{"compound": "Ta atom occupying an W site in amorphous Ni55W45", "system": "sample mean, one value per site", "method": "PBEsol on r2SCAN geometries", "remark": "the same calculation in r2SCAN missed its lab check; a learned potential made the glass; only 1 site gave a value; sites were chosen for an easy hop of the host's atom", "activation energy of the vacancy hop relative to W's own (barrier difference less binding) [eV]": -0.37}
{"compound": "Pt atom occupying an W site in amorphous Ni55W45", "system": "sample mean, one value per site", "method": "PBEsol on r2SCAN geometries", "remark": "the same calculation in r2SCAN missed its lab check; a learned potential made the glass; only 1 site gave a value; sites were chosen for an easy hop of the host's atom", "activation energy of the vacancy hop relative to W's own (barrier difference less binding) [eV]": -0.52}